Computed values

- Ag6ZnTl (P4/mmm): rSCAN (remark: doubtful: the k-mesh, or the interpolation on it, may be too coarse) density of states within about 0.2 eV of the Fermi energy 0.278 states/eV per atom
- TaZrF6 (Fm-3m): PBE+U density of states within about 0.2 eV of the Fermi energy 0.868 states/eV per atom
- CoNiCuSn (P21/m), -1.5% uniaxial strain along [001]: vdW-DF-cx density of states within about 0.2 eV of the Fermi energy 0.997 states/eV per atom, degree of spin polarisation around EF -47.91 %, maximum atom-resolved spin moment 1.149 μB
- Cu3NbTi (I4mm): DFT (LDA) density of states within about 0.2 eV of the Fermi energy 0.666 states/eV per atom, maximum atom-resolved spin moment 0.000 μB
- AuFeB8 (C2/m): DFT-r2SCAN (remark: doubtful) density of states within about 0.2 eV of the Fermi energy 0.290 states/eV per atom
- PtSSe (P63mc), under 1 GPa pressure: r2SCAN+D3(BJ) density of states within about 0.2 eV of the Fermi energy 0.566 states/eV per atom
- Co2PdNi (R-3m), -2% biaxial strain in the (0001) plane: DFT-PBEsol density of states within about 0.2 eV of the Fermi energy 1.140 states/eV per atom, degree of spin polarisation around EF -62.37 %, maximum atom-resolved spin moment 1.728 μB, strain energy 14.53 meV per atom, direction-averaged in-plane stress σip (positive for tension) -10.60 GPa
- VTi2ZrSi4 (Pmm2): DFT (LDA) density of states within about 0.2 eV of the Fermi energy 0.561 states/eV per atom